Calculated properties

A Zn atom (neighbours O at 1.94, 2.02 and 2.10 Å; H at 1.63 Å; nearest metal Ga at 2.86 Å; 1.63 Å from the defect) at an O vacancy holding two H (charge +2; as one H on metal and a hydroxyl; the missing O was bonded to 2 Ga and 2 Zn; nearest metals Ga at 1.9 Å, Zn at 1.9 Å, Ga at 2.4 Å, Zn at 2.5 Å and Zn at 3.3 Å) in amorphous gallium-zinc oxide (2:1 Ga:Zn) was studied in HSE06 on r2SCAN geometries (remark: such values missed their lab check; a learned potential made the glass), where its ⁶⁷Zn NMR quadrupolar coupling parameter C_Q equals 25.2 MHz and its EFG asymmetry parameter η equals 0.37.
A free-standing 1.14 nm thick (110) film of tungsten disilicide in I4/mmm, No. 139 (5 atomic layers thick, top surface covered by an ordered oxygen overlayer at 5.6 atoms nm⁻²) was studied in PBEsol on rescaled r2SCAN geometries, where its density of states at the Fermi energy per conductor atom equals 0.528 states/(eV atom).
Within rev-vdW-DF2, the band of the bend of OH bonded to two Al (the lower in wavenumber of 2 such; 2 modes per cell) at the reacting site before the step O-H* + RuCp2 → O-Ru(C5H5)* + CpH on hydroxylated α-Al2O3(0001), with 15.3 bridging OH per nm² (1.4 nm² cell) (remark: such values missed their lab check in r2SCAN+rVV10; less sure, as it couples to atoms that were held) is found to have a harmonic vibrational frequency (intensity-weighted average) of 773 cm^-1.
The band of the Mo-N stretch of N bonded to two C and Mo (one mode per cell) at the reacting site after the step O-H* + Mo(NtBu)2(NMe2)2 → O-Mo(NtBu)2(NMe2)* + HNMe2 on α-cristobalite SiO₂(101) surface with 4.9 single silanol groups per nm² (simulation cell of 1.6 nm²) was studied in rev-vdW-DF2 (remark: such values missed their lab check in r2SCAN+rVV10; the product may have lower forms), where its vibrational frequency in the harmonic approximation equals 569 cm^-1.
Within r2SCAN+rVV10, a shorted capacitor of polar (Pca21) ZrO2 (001) between Mo(110) electrodes (8 cation planes thick, bcc Mo strained to fit the film, abrupt single-domain model, polarization counted from cubic fluorite, with 1 O added for each outermost cation at its top interface, polarized toward the top interface, at the interface that the polarization points toward) (remark: not checked against measurements) is found to have a 2D density of O(film)···Mo(electrode) close contacts of 31.3 per nm², a shortest O(film)–Mo(electrode) distance of 2.05 Å, an average O(film)–Mo(electrode) contact distance of 2.20 Å, a 2D density of Zr(film)···Mo(electrode) close contacts of 27.5 per nm², a shortest Zr(film)–Mo(electrode) distance of 2.94 Å and an average Zr(film)–Mo(electrode) contact distance of 3.39 Å.
Within r2SCAN+rVV10, the reaction Ti-O + H2 → Ti-H + H-O of one molecule with one Ti-O bond in amorphous SrTiO3 (at one 1.98 Å bond picked for a low transition state, with the attacked Ti bonded to 5 O, and the leaving O to 3 Ti and 1 Sr at angles of 96°, 107° and 156° to the bond, before the molecule comes) (remark: a learned potential made the glass) is found to have a Bader charge on Ti at the site of attack of 2.22 e and a leaving O Bader charge of -1.32 e.
gaseous Rh(CO)(CNMe) (name: carbonyl(methyl isocyanide)rhodium) was studied in binary-encounter-Bethe (BEB) theory on G0W0 levels//ωB97X-D3(BJ) (remark: not checked against measurements), where its Maxwellian electron-impact ionization rate coefficient at Te = 2 eV equals 1.5e-15 m³/s, its Maxwellian electron-impact ionization rate coefficient at Te = 3 eV equals 7.6e-15 m³/s, its Maxwellian electron-impact ionization rate coefficient at Te = 5 eV equals 3.4e-14 m³/s and its Maxwellian electron-impact ionization rate coefficient at Te = 10 eV equals 1.4e-13 m³/s.
Within PBEsol ΔSCF on r2SCAN+rVV10 geometries, a surface N atom (bonded to 2 Ta, and to Si of the adsorbate; 1.2 Å above the adsorbate-free surface's top heavy atom) beside reacted SiCl2 (split into ClSi (on N and Ta) and Cl (on Ta)) on adsorbate-free cubic-phase TaN(100) with structural distortion (coverage = 0.65/nm2) (remark: its lab check passed, but had no case like this; the thin slab distorts; the surface is metastable, as it has a lower form; includes a rearrangement of the slab; the slab is probably too thin, so it may be 0.4 eV off; other products may be lower) is found to have a N 1s binding energy (referenced to the Fermi level, calibrated to one measured line) of 396.40 eV and a ΔBE(N 1s) vs. the substrate peak of -2.23 eV.
The reaction Ba(NMe2)* + F* → Ba vacancy + BaF(NMe2)(g) at a top Ba atom (originally bonded to 7 F) on BaF2(111) (1.48 nm² cell) was studied in HSE06-D3(BJ)//r2SCAN+rVV10 (remark: not checked against measurements), where its E_des of the etch product equals 5.42 eV.
Within one-shot HSE06 on r2SCAN+rVV10 orbitals and geometries, a nonpolar o-phase (Pbcn) Hf₀.₅Zr₀.₅O₂ (100) film with 6 layers of metal ions and vacuum on both sides (indexing cell: 4.9 × 5.7 × 5.2 Å, cation order: alternating Hf/Zr planes, adsorbates: none) (remark: not checked against measurements; it may have no barrier to the lower form; only metastable) is found to have an E_surf (mean of both faces) of 1.89 J/m² and a ΔE vs. bulk monoclinic (P21/c) of 664.2 meV per cation.
A Si dangling bond (backed by three Si, a centre of the Pb family) near the interface of SiO₂ on biaxially strained Si₀.₇₅Ge₀.₂₅(110) (in-plane lattice constant of Si) (0.9 Å into the Si0.75Ge0.25 from interface 1, total charge 0, reaction: Si• + H2S → Si-SH + H) was studied in RPBE (remark: one path at one site in one model; the bonds that change differ from those named; the released atom ends up bonded, not free; not checked against measurements), where its transition-state energy, ETS, with the bare neutral dangling bond and H₂S in the gas phase as the energy zero equals 1.65 eV.
Within PBEsol, randomly placed Co atoms on Ni sites in nickel monosilicide in Pnma, No. 62 (concentration 24% on the nickel sublattice, 12.0 per 100 sites overall) is found to have a typical Co–Co NN distance of 2.70 Å, a typical shortest Co–Ni distance for each Co atom of 2.66 Å, a typical shortest Co–Si distance for each Co atom of 2.24 Å, a typical Ni–Ni NN distance of 2.65 Å, a typical shortest Ni–Si distance for each Ni atom of 2.26 Å and a typical Si–Si NN distance of 2.62 Å.